Formula	System	Theory	Remark	Energy difference from the polar Pca2_1 film, E − E_film(Pca2_1) [meV per formula unit]
antipolar orthorhombic (Pbca) ZrO2 with Ge on 6.25% of the cation sites	clamped to the polar phase's (001) plane at -3% biaxial strain, in its own lowest orientation, one quasi-random Zr30Ge2O64 cell	HSE06 on r2SCAN+rVV10 geometries	not checked against measurements	-30.4
antipolar o-Hf0.5Zr0.5O2 (Pbca) with 6.25% Ga cation substitution compensated by 1.56% vacancies on the O sublattice	clamped to the polar phase's (001) plane at +2% biaxial strain, in its own lowest orientation, one quasi-random Hf15Zr15Ga2O63 cell	r2SCAN+rVV10	not checked against measurements	-6.6
Sc-doped m-Hf0.5Zr0.5O2 (P21/c), 6.25 cat% Sc, with 1.56% compensating O vacancies	clamped to the polar phase's (001) plane at -2% biaxial strain, in its own lowest orientation, one quasi-random Hf15Zr15Sc2O63 cell	r2SCAN+rVV10	not checked against measurements	-28.2
polar orthorhombic (Pca21) Hf0.5Zr0.5O2 with Ca on 3.12% of the cation sites and compensating vacancies on 1.56% of the O sites	clamped to the polar phase's (001) plane at +3% biaxial strain, in its own lowest orientation, one quasi-random Zr16Hf15CaO63 cell	PBEsol	not checked against measurements	-24.0
antipolar o-HfO2 (Pbca) with 3.12% Ba cation substitution compensated by 1.56% vacancies on the O sublattice	clamped to the polar phase's (001) plane at -2% biaxial strain, in its own lowest orientation, one quasi-random Hf31BaO63 cell	r²SCAN	not checked against measurements	-46.1
monoclinic ZrO2 (P21/c)	clamped to the polar phase's (111) plane at +3% biaxial strain, in its own lowest orientation	r²SCAN	not checked against measurements	-49.0
monoclinic (P21/c) HfO2	clamped to the polar phase's (011) plane at +1% biaxial strain, in its own lowest orientation	LDA	not checked against measurements	77.1
polar orthorhombic (Pca21) HfO2 with Al on 6.25% of the cation sites and compensating vacancies on 1.56% of the O sites	clamped to the polar phase's (001) plane at -2% biaxial strain, in its own lowest orientation, one quasi-random Hf30Al2O63 cell	LDA	not checked against measurements	-20.7